Computed values

At the r2SCAN molecular dynamics level, the recoil ejection of TiO from the surface of (100) surface of TiN, initially bare, with 8.4 oxygen atoms added per square nanometer (16.47 eV recoil along the outward surface normal applied to TiO as a unit, bridging ligands included, 1 Ti-N, 3 Ti-O and 1 O-Ti surface bonds, Ti 0.25 Å beneath the topmost atom, 0.71 nm² supercell, T = 0 K, single MD trajectory) shows a rise of the TiO (at 7.77 fs) of 0.54 Å, a rise of the TiO (at 16.13 fs) of 1.06 Å, a rise of the TiO (at 25.46 fs) of 1.57 Å, a rise of the TiO (at 34.53 fs) of 2.00 Å, a rise of the TiO (at 47.79 fs) of 2.55 Å and a rise of the TiO (at 62.43 fs) of 3.04 Å.